Compound	Symmetry	Case	Theory	Remark	Result
reaction Ni(CH3N(CH3)CH2CHN(CH3)CH3)Cl2* → NiCl2* + CH3N(CH3)CH2CHN(CH3)CH3* on Ni-terminated δ-Ni2Si(100) (axes b < a < c)	-	-	harmonic transition-state theory on RPBE//rev-vdW-DF2	the barrier may be far too high, as the path may not begin at the reactant's lowest pose	log10 kf(200 °C) in s⁻¹ 9.0; log10 kf(300 °C) in s⁻¹ 9.6; log10 kf(400 °C) in s⁻¹ 10.0; log10(k_rev/s⁻¹) at 300 °C, per site at unit coverages 3.8
hydroxylated (0001) surface of α-Al2O3 with a bridging OH density of 15.3 nm⁻²	-	reaction O-H* + Ta(NMe2)5 → O-Ta(NMe2)4* + HNMe2 (first ligand exchange), lateral cell area of 1.37 nm²	r²SCAN+rVV10	other bonds change too	r(Ta-O), bond formed, in the product geometry 1.87 Å
amorphous Ga2O3	-	O atom (bonded to 4 Ga; 2.77 Å from the defect) at interstitial H (charge -1; as H on metal; nearest metals Ga at 1.6 Å, Ga at 2.8 Å, Ga at 2.9 Å, Ga at 3.0 Å and Ga at 3.2 Å)	LAK on r²SCAN geometries	such values missed their lab check; a learned potential made the glass; usually not the lowest form at this charge	¹⁷O quadrupolar coupling constant C_Q 3.02 MHz
(111) surface of iridium with 25% of its fcc hollows occupied by oxygen in a 2×2 superstructure	-	S atom (bonded to H and C, and to Ir of the surface; donating an H bond to O) of intact adsorbed BuSH, 0.98 nm⁻² coverage	RPBE ΔSCF on r²SCAN+rVV10 geometries	not checked against measurements	core-level S 2p3/2 binding-energy shift (relative to S bonded to H and C in gaseous BuSH, after adding the adsorbate-free surface's work function) -0.16 eV
gaseous SiF2	-	10 Pa in N2 carrier gas at 100 Pa	unimolecular rate theory on r²SCAN-D4//PBE0-D3(BJ)	the same calculation in ωB97M-V missed its lab check on main-group rates	log10 of an upper bound on the total one-step unimolecular decomposition rate in s⁻¹ at 100 °C -78.0; log10 of an upper bound on the total one-step unimolecular decomposition rate in s⁻¹ at 200 °C -59.5; log10 of an upper bound on the total one-step unimolecular decomposition rate in s⁻¹ at 300 °C -47.4; log10 of an upper bound on the total one-step unimolecular decomposition rate in s⁻¹ at 400 °C -38.9
bimolecular gas-phase exchange MoCl4 + AlH3 → MoHCl3 + AlH2Cl	-	-	ωB97X-D3(BJ)	-	molar reaction entropy ΔrS at T = 298 K and p = 1 bar 26.6 J/(mol K); reaction zero-point energy change ΔE_ZPE 4.0 kJ mol⁻¹
isolated S⁰–W⁰ atom pair	-	lowest of the calculated electronic states	scalar-relativistic r²SCAN	-	energy of the next electron configuration found above the lowest at 0.8 Å separation 0.10 eV; energy of the next electron configuration found above the lowest at 0.9 Å separation 0.71 eV; energy of the next electron configuration found above the lowest at 1.1 Å separation 0.03 eV; energy of the next electron configuration found above the lowest at 1.2 Å separation 0.10 eV; energy of the next electron configuration found above the lowest at 1.3 Å separation 0.80 eV; energy of the next electron configuration found above the lowest at 1.4 Å separation 0.81 eV
gas-phase ion-pair formation e⁻ + PtCp(OH) → Pt(OH)⁻ + Cp⁺ + e⁻	-	-	PBE0-D3(BJ)//ωB97X-D3(BJ)	not checked against measurements	thermochemical threshold Eth(0 K) 9.89 eV
F on O's site in amorphous In-Ga-Zn oxide (In:Ga:Zn = 4:1:1)	-	at an O site originally bonded to Ga at 1.98 Å, Zn at 2.05 Å, In at 2.11 Å, In at 2.21 Å, Fermi level at the conduction band minimum, against ½F2 and ½O2	DFT-r2SCAN	a learned potential made the glass; not checked against measurements; one site in one model; may include the glass's own relaxation; in a larger cell the conduction band may take its electrons	formation energy of the defect in the -1 charge state 0.60 eV
Si/Ti-terminated (131) surface of C54-type TiSi2 containing one Al-on-Ti point defect 2.8 Å deep	-	unit cell with a < b < c	rev-vdW-DF2	this method missed its lab check on pure metals	energy to replace one titanium atom with aluminum using the elemental solids as reservoirs 2.86 eV; seg. energy (ref. like site at depth 4.6 Å, negative favors this site) 0.17 eV
hydroxylated monoclinic ZrO2 (-111) slab, 4.5 bridging OH per nm²	-	etch step *Zr + *OH + HCl(g) → *Zr-Cl + H2O(g) (HCl turning OH into H2O), A = 1.33 nm² per surface cell	r²SCAN+rVV10	-	r(Zr–Cl) for the newly formed bond, product 2.51 Å
CoSi2	Fm-3m	random distribution of Si on the Co sublattice, 9% of Co sites, equivalent to 2.9 per 100 total lattice sites, no thermal vibrations, isotropic average	LDA + Kubo-Greenwood on PBEsol geometries	not checked against measurements	residual resistivity ρ0 24.3 μΩ cm; residual resistivity per unit defect concentration 8.4 μΩ cm per % of sites
aluminum-doped tetragonal Hf0.5Zr0.5O2 (space group P42/nmc) with Al on 6.25% of its cation sites and compensating vacancies on 1.56% of its O sites	-	coherent with the (001) plane of the polar phase at -1% biaxial strain, in its own most stable orientation, one SQS supercell (Hf15Zr15Al2O63)	DFT-r2SCAN	the same calculation in r2SCAN+rVV10 missed its lab check; the tetragonal cell is distorted, and is tetragonal only on average; functionals disagree widely	⟨ε^S⟩, static relative permittivity 35.0; strain-clamped static relative permittivity normal to the film, fourfold axis perpendicular to the film normal 44.9; smallest principal static relative permittivity, strain-clamped 18.4; intermediate principal static κ at fixed strain 41.3; highest principal static k value at fixed strain 45.2
Σ11 (332)[1-10] symmetric tilt grain boundary in bcc W	-	-	PBEsol + Landauer transport	the same calculation in r2SCAN missed its lab check	ASR (area-specific resistance) 1.53 fΩ m²; mean probability of electron backscattering at the interface 58.6 %; Landauer conductance per unit area 0.3833 ×10¹⁵ S/m²
pristine Ru(0001)	-	reaction Et2S → C2H5S* + C2H5* (Et2S = diethyl sulfide), slab cell with a surface area of 1.01 nm²	r²SCAN+rVV10	not checked against measurements	E(adsorbed products) − E(separated reactants) -3.11 eV
gaseous PdCp(NH2)	-	name: amido(cyclopentadienyl)palladium	ωB97X-D3(BJ)	-	shortest Pd–C bond length (central atom to ligand) 2.125 Å; longest Pd–C distance from the central atom to a ligand 2.624 Å; Pd–N separation 1.909 Å; angle subtended at Pd by the cyclopentadienyl ring centre and the N atom 148 deg
an isolated pair of neutral He and Au atoms	-	lowest electronic state found, relative to the separate atoms	scalar-relativistic CCSD(T)	not checked against measurements	interatomic potential at 0.8 Å 51.74 eV; interatomic potential at 0.9 Å 31.69 eV; interatomic potential at 1 Å 19.56 eV; interatomic potential at 1.1 Å 12.14 eV; interatomic potential at 1.2 Å 7.622 eV; interatomic potential at 1.3 Å 4.877 eV
amorphous HfO2 with 6.7 OH per nm²	-	reaction [C2H3O2]* + HfCp2Cl2 → Cl* + [C2H3O2]Hf(C5H5)2Cl* (HfCp2Cl2 = dichlorobis(cyclopentadienyl)hafnium) at a full inhibitor layer of acetic acid (bound by AcOH + OH* → C2H3O2* + H2O; 6.7 per nm²), 1.19 nm² cell	rev-vdW-DF2//r²SCAN+rVV10	not checked against measurements; in the adsorbed product the ligand only bridges to the surface; one patch of a glass that a learned potential made	E(adsorbed products) − E(separated reactants) 0.39 eV
a-GaZnO (Ga:Zn = 5:1)	-	O atom (bonded to 1 Ga and 2 Zn; 3.45 Å from the defect) at an O vacancy holding two H (charge +2; as one H on metal and a hydroxyl; the missing O was bonded to 2 Ga and 2 Zn; nearest metals Ga at 1.8 Å, Zn at 2.2 Å, Ga at 2.3 Å, Zn at 2.5 Å and Ga at 3.2 Å)	HSE06 on r²SCAN geometries	such values missed their lab check; a learned potential made the glass	¹⁷O quadrupolar coupling constant C_Q 4.74 MHz
InGaZnO4 in a low-density amorphous state at 5.53 g/cm³	-	O atom (bonded to 3 In and 1 Ga; to 3 In without the defect; 3.89 Å from the defect) at an O vacancy (charge 0; the missing O was bonded to 1 In, 1 Ga and 2 Zn; nearest metals In at 1.9 Å, Zn at 2.0 Å, Zn at 2.2 Å, Ga at 2.3 Å and Zn at 3.6 Å)	LAK on r²SCAN geometries	such values missed their lab check; a learned potential made the glass	¹⁷O quadrupolar coupling constant C_Q 3.11 MHz
a-InZnO (In:Zn = 1:1)	-	In atom (bonded to 5 O and 1 H; to 5 O without the defect; 2.08 Å from the defect) at an O vacancy holding one H (charge +1; as H on metal; the missing O was bonded to 4 In; nearest metals In at 2.1 Å, In at 2.2 Å, In at 2.2 Å, In at 2.4 Å and Zn at 3.5 Å)	DFT-r2SCAN	such values missed their lab check, which had only other elements; a learned potential made the glass	¹¹⁵In nuclear quadrupole coupling constant (C_Q) -274 MHz; asymmetry parameter η of the electric field gradient tensor 0.32
YF3 surface with (010) orientation	-	reaction Y* + 3 F* + 3 C2H6(g) → Y vacancy + Y(C2H5)3(g) + 3 HF(g) at a top Y atom (originally bonded to 8 F), A = 1.66 nm² per surface cell	HSE06-D3(BJ)//r²SCAN+rVV10	r2SCAN+rVV10 missed its lab check on which materials etch	ΔE_rxn per atom removed (overall reaction) 13.89 eV
cation-anion co-doped ZrO2 (Gd on 6.25% of metal sites, F on 3.12% of anion sites) in the antipolar orthorhombic Pbca phase	-	cell and ions relaxed to zero stress, single Zr30Gd2O62F2 SQS cell	r²SCAN+rVV10	not checked against measurements; 4f levels left out	computed VBM–CBM gap (counting any defect levels) 4.33 eV
third transition state in the aqueous oxidation of the Ge-Si bond of Ge(GeH3)(SiH3)(OH)-SiH3 (a cluster model of SiGe) by H2O2	-	3 further explicit waters, etchant at 1 mol/L, multistep oxidation; at this point: Ge-O forms and O-O breaks	B3LYP-D4/C-PCM	-	Ge–Si(leaving group) distance 4.958 Å; unsigned wavenumber of the imaginary mode 294 cm^-1; forming Ge–O bond distance 2.705 Å; angle between the incoming and leaving groups at the reaction center 19 deg
gaseous Ir(acac)(chd)	-	name: (acetylacetonato)(1,3-cyclohexadiene)iridium	binary-encounter-Bethe (BEB) theory on Hartree-Fock orbitals with an ωB97M-V threshold	not checked against measurements; Hartree-Fock's electronic state may differ from DFT's	rate coefficient for ionization by electron impact (Maxwell–Boltzmann distribution, k_BT_e = 2 eV) 1.5e-15 m³/s; rate coefficient for ionization by electron impact (Maxwell–Boltzmann distribution, k_BT_e = 3 eV) 9.1e-15 m³/s; rate coefficient for ionization by electron impact (Maxwell–Boltzmann distribution, k_BT_e = 5 eV) 5e-14 m³/s; rate coefficient for ionization by electron impact (Maxwell–Boltzmann distribution, k_BT_e = 10 eV) 2.4e-13 m³/s
a-InGaO (In:Ga = 3:1)	-	In atom (bonded to 7 O; 3.87 Å from the defect) at an O vacancy holding two H (charge 0; as two H on metals; the missing O was bonded to 1 In and 2 Ga; nearest metals Ga at 1.8 Å, In at 2.2 Å, Ga at 2.5 Å, Ga at 2.9 Å and Ga at 3.5 Å)	LAK on r²SCAN geometries	such values missed their lab check, which had only other elements; a learned potential made the glass	¹¹⁵In nuclear quadrupole coupling constant (C_Q) 258 MHz
Pd2Ga	Pnma	r2SCAN structure, axes b < a < c	LAK	-	ballistic-limit conductance per cross-sectional area, current crossing the (111) plane 0.610 ×10¹⁵ S/m²
neutral Si–O bond hydrolysis in Si(OH)3–OSi(OH)3 (SiO2 cluster model) in water	-	no further explicit waters, etchant at 1 mol/L, associative path	ωB97M-V/C-PCM//B3LYP-D4	this method missed its lab check; the change with temperature is unreliable	log10(k_Eyring/s⁻¹) per bond at 80 °C in pure water -8.5; log10(k_Eyring/s⁻¹) per bond at 160 °C in pure water -5.6
CO2 on CsCl-structured RuSi(110), mixed Ru/Si termination	-	-	optB88-vdW//rev-vdW-DF2	the same calculation in rev-vdW-DF2 missed its lab check	adsorption energy E_ads (negative = bound) -0.21 eV; formation energy E_f with respect to gaseous H2O, CH4 and H2 1.66 eV
amorphous phase of In-Ga-Zn-O with 5:1:6 cation stoichiometry	-	In atom (bonded to 6 O; to 5 O without the defect; 3.45 Å from the defect) at interstitial H (charge -1; as a hydroxyl; nearest metals Zn at 2.3 Å, Zn at 2.4 Å, In at 2.7 Å, In at 2.7 Å and In at 3.1 Å)	LAK on r²SCAN geometries	such values missed their lab check, which had only other elements; a learned potential made the glass; metals trap two of the electrons, and in HSE06 such forms are almost never as stable as charge +1; includes a lasting rearrangement of the glass	¹¹⁵In nuclear quadrupole coupling constant (C_Q) -329 MHz
polar orthorhombic (Pca21) HfO2 with Al on 6.25% of the cation sites, Y on 6.25% of the cation sites and compensating vacancies on 3.12% of the O sites	-	stress-free, one quasi-random Hf28Al2Y2O62 cell, uniform polarization reversal with oxygen crossing the cation planes, through Pbcm	r²SCAN+rVV10	the polar phase is strongly distorted	mean anion displacement between the two polarization states, relative to the cations 0.902 Å; anion effective charge Z_eff averaged over its displacement -2.01 e
the gas-phase reaction ReH(CO)5 → Re(CO)5 + H	-	-	CCSD(T)//PBE0-D3(BJ)	not checked against measurements	bond dissociation energy at 298 K (as an enthalpy) 314.8 kJ mol⁻¹